| crystal | system | theory | remark | result |
|---|---|---|---|---|
| gaseous IrCp(CO) | - | ωB97M-V//ωB97X-D3(BJ) | the singlet is spin-contaminated, so the true gap may be twice this; strong spin-orbit coupling is left out | singlet–triplet gap (ES − ET) 9.7 kJ/mol |
| gaseous Co(CH3O)(CO)2 | - | ωB97M-V//ωB97X-D3(BJ) | the singlet is spin-contaminated, so the true gap may be twice this | singlet–triplet gap (ES − ET) 37.9 kJ/mol |
| gaseous Ir(MeCp) | - | PW6B95-D3(BJ)//ωB97X-D3(BJ) | strong spin-orbit coupling is left out | singlet–triplet gap (ES − ET) 19.5 kJ/mol |
| gaseous PtF6 | - | ωB97M-V//ωB97X-D3(BJ) | the singlet is spin-contaminated, so the true gap may be twice this; strong spin-orbit coupling is left out | singlet–triplet gap (ES − ET) 18.5 kJ/mol |
| gaseous MoHCl3 | - | r2SCAN-D4//ωB97X-D3(BJ) | the singlet is spin-contaminated, so the true gap may be twice this | singlet–triplet gap (ES − ET) 42.8 kJ/mol |
| gaseous Co(CH3)(CO)2 | - | PBE0-D3(BJ)//ωB97X-D3(BJ) | the singlet is spin-contaminated, so the true gap may be twice this | singlet–triplet gap (ES − ET) 42.2 kJ/mol |
| gaseous Rh(SiH3)Cl2 | - | r2SCAN-D4//ωB97X-D3(BJ) | - | singlet–triplet gap (ES − ET) 27.0 kJ/mol |
| gaseous Ni(N(CH3)2)Cp | - | PBE0-D3(BJ)//ωB97X-D3(BJ) | the singlet is spin-contaminated, so the true gap may be twice this | singlet–triplet gap (ES − ET) 34.5 kJ/mol |
| gaseous IrCl3 | - | PW6B95-D3(BJ)//ωB97X-D3(BJ) | strong spin-orbit coupling is left out | singlet–triplet gap (ES − ET) 18.3 kJ/mol |
| gaseous Ru(tfac)2 | tfac: trifluoroacetylacetonato | ωB97M(2)//PBE0-D3(BJ) | - | singlet energy relative to the triplet 45.0 kJ/mol |
| gaseous Mo(NH2O)(OH)I2 | - | r2SCAN-D4//ωB97X-D3(BJ) | the singlet is spin-contaminated, so the true gap may be twice this | singlet–triplet gap (ES − ET) 40.9 kJ/mol |
| gaseous IrBr3 | - | r2SCAN-D4//PBE0-D3(BJ) | a ground state's spin is unsure | singlet energy relative to the triplet 20.4 kJ/mol; energy of the quintet relative to the triplet 23.5 kJ/mol |
| gaseous MoOF2 | - | ωB97M-V//ωB97X-D3(BJ) | the singlet is spin-contaminated, so the true gap may be twice this | singlet–triplet gap (ES − ET) 25.1 kJ/mol |
| gaseous Ni(SiH3)Cl | - | PW6B95-D3(BJ)//ωB97X-D3(BJ) | the singlet is spin-contaminated, so the true gap may be twice this | singlet–triplet gap (ES − ET) 22.0 kJ/mol |
| gaseous Fe(CO)4 | - | r2SCAN-D4//PBE0-D3(BJ) | a ground state's spin is unsure | singlet energy relative to the triplet 29.1 kJ/mol |
| gaseous Mo(CH3O)Cl3 | - | PBE0-D3(BJ)//ωB97X-D3(BJ) | the singlet is spin-contaminated, so the true gap may be twice this | singlet–triplet gap (ES − ET) 34.8 kJ/mol |